DFT results

We ran DFT (LDA) on the Pd3In (0001) surface [P63/mmc] (film thickness 15.9 Å) (remark: doubtful) and found that its mean density of states in a window of roughly ±0.2 eV centred on EF is 0.748 states/eV per atom. We ran DFT-HSE06 on the BaSrIrGa (11-20) surface [R3m] (film thickness 8.7 Å) and found that its mean density of states in a window of roughly ±0.2 eV centred on EF is 0.539 states/eV per atom. When the Hf4C2SiGe (11-20) surface [P-6m2] (film thickness 8.1 Å) is calculated with rMS-RPBEl, the mean density of states in a window of roughly ±0.2 eV centred on EF is 0.486 states/eV per atom. When the Sc2Cu2Sn (110) surface [Cmmm] (film thickness 7.9 Å) is calculated with DFT-r2SCAN, the mean density of states in a window of roughly ±0.2 eV centred on EF is 0.734 states/eV per atom. When Mg3Pt7 [C2/m] is calculated with r2SCAN+D3(BJ), the mean density of states in a window of roughly ±0.2 eV centred on EF is 0.595 states/eV per atom. We ran DFT-r2SCAN on CaCo2Si2N [I4/mmm] and found that its mean density of states in a window of roughly ±0.2 eV centred on EF is 0.581 states/eV per atom. We ran HSE12s on the PdNi2InSb (11-20) surface [P3m1] (film thickness 4.2 Å) (remark: doubtful) and found that its mean density of states in a window of roughly ±0.2 eV centred on EF is 0.555 states/eV per atom. When the TaPd3 (100) surface [P21/m] (film thickness 9.5 Å) is calculated with HISS, the mean density of states in a window of roughly ±0.2 eV centred on EF is 0.398 states/eV per atom. We ran mBEEF on the Ru3Pt2Ag (010) surface [Cm] (film thickness 8.1 Å) and found that its mean density of states in a window of roughly ±0.2 eV centred on EF is 1.250 states/eV per atom. When Rh2ZnGe [P4/mmm] is calculated with DFT-HSE06, the mean density of states in a window of roughly ±0.2 eV centred on EF is 0.292 states/eV per atom and the mean Fermi speed is 5.537 10⁵ m/s. When the (100) surface of MnFe3PtNi3 [Imm2] (8.9 Å film) is calculated with DFT-r2SCAN, the mean density of states in a window of roughly ±0.2 eV centred on EF is 0.662 states/eV per atom, the DOS spin polarization near EF is -50.43 % and the maximum atom-resolved spin moment is 4.226 μB. We ran DFT-r2SCAN on the NiCu5 (010) surface [Amm2] (film thickness 7.5 Å) and found that its mean density of states in a window of roughly ±0.2 eV centred on EF is 0.414 states/eV per atom.